Calculated properties

[B3PW91] ordered BiPTe2I0.5Br1.5 (Cm) (remark: doubtful: it includes the strain energy of another functional's geometry): mixing energy relative to BiPTe2I2 and BiPTe2Br2 in the Pm structure = 3.012 meV atom⁻¹